First-principles data

BaMn₂Sb₂ [I4/mmm, #139], ε_[100] = +2%, uniaxial; LDA (remark: not the ground state); net spin moment 1.33 Bohr magnetons per atom
AgMn₂InTe₄ [I4̄2m, #121], +1.5% (001) biaxial strain, out-of-plane dimension fixed; MS0; net spin moment 0.00 Bohr magnetons per atom
VSe [P6₃/mmc, #194]; r2SCAN-L (remark: not the ground state); net spin moment 1.42 Bohr magnetons per atom
Eu₄MgSe₂Te₃ [R3m, #160]; GGA-PBEsol; net spin moment 2.79 Bohr magnetons per atom
L12 Ni₃Al, +1.6% (001) biaxial strain, out-of-plane dimension fixed; r²SCAN; net spin moment 0.23 Bohr magnetons per atom [expt.: unstrained Ni3Al (L12, Pm-3m): saturation moment per atom 0.0575 μB]
EuIr₃B₂ [P6/mmm, #191]; PBEsol+SOC; net spin moment 1.10 Bohr magnetons per atom
Mn4PtNi [Cmmm]; GGA-PBEsol (remark: doubtful: a reported test of magnetic order or of stability may not show what is said of it); net spin moment 0.05 Bohr magnetons per atom
Fe₂CuPt [P4/mmm, #123]; GGA-PBEsol; net spin moment 1.52 Bohr magnetons per atom
Cs₂VMnF₆ [Fm3̄m, #225]; LAK; net spin moment 0.20 Bohr magnetons per atom
YMoGe [P4/nmm]; GGA-PBEsol; net spin moment 0.05 Bohr magnetons per atom
1T-VTe2 [P-3m1]; HSE12s; net spin moment 0.55 Bohr magnetons per atom
MnCuGa [P63/mmc]; HSE; net spin moment 1.36 Bohr magnetons per atom